Simulation summary

formula; system; theory; remark; result
bare β-Ga2O3 (010) surface; "surface Ga atom (bonded to 5 O; 1.7 Å below the adsorbate-free surface's top heavy atom) beside reacted GaMe3 (split into C2H6Ga (on O) and CH3 (on Ga)), surface coverage 0.73 nm⁻²"; HSE06 ΔSCF on r2SCAN+rVV10 geometries; "its lab check passed, but had no case like this; the surface is metastable, as it has a lower form; other products may be lower"; core-level Ga 2p3/2 binding-energy shift (relative to the substrate's own line) 0.37 eV
bare (10-10) face of GaN; "surface Ga atom (bonded to 3 N, and to O of the adsorbate; level with the adsorbate-free surface's top heavy atom; one of 2 alike) beside reacted HCOOH (split into CHO2 (on Ga) and H (on N)), surface coverage 1.01 nm⁻²"; HSE06 ΔSCF on r2SCAN+rVV10 geometries; "its lab check passed, but had no case like this; other products may be lower"; core-level Ga 2p3/2 binding-energy shift (relative to the substrate's own line) 0.28 eV
amorphous InGaZnO4 with 6.9 OH per nm²; "surface Ga atom (bonded to 3 O, and to N of the adsorbate; 1.0 Å below the adsorbate-free surface's top heavy atom) beside the adsorbed product of the step O-Ta(NMe2)4* + H2O → O-Ta(NMe2)3(OH)* + HNMe2 (earlier: Ta(NMe2)5 binds at O-H and loses NMe2 as HNMe2), coverage 0.86 per nm²"; r2SCAN ΔSCF on r2SCAN+rVV10 geometries; "its lab check passed, but had no case like this; one small patch, and a learned potential made the glass; the surface is metastable, as it has a lower form; the product may have lower forms"; "core-level Ga 2p3/2 binding-energy shift (relative to the substrate's own line) 0.21 eV; initial-state part of the Ga 2p3/2 shift (relative to the substrate's own line) 0.03 eV; final-state (screening) part of the Ga 2p3/2 shift (relative to the substrate's own line) 0.18 eV"
bare anatase-phase TiO2 (101) substrate; Ga atom (bonded to 3 C, and to O of the surface) of intact adsorbed GaEt3, surface coverage 0.86 nm⁻²; HSE06 ΔSCF on r2SCAN+rVV10 geometries; not checked against measurements; core-level Ga 2p3/2 binding-energy shift (relative to Ga bonded to 3 C in gaseous GaEt3) -1.50 eV